{"formula": "Mg4PdPt", "sg": "No. 140", "xc": "DFT-PBE", "atomic volume [Å3/atom]": 19.7}
{"formula": "PmPt6Bi", "sg": "Fm-3m", "xc": "DFT (r2SCAN)", "remark": "4f moments left out", "net magnetic moment μ [μB per atom]": 0.00}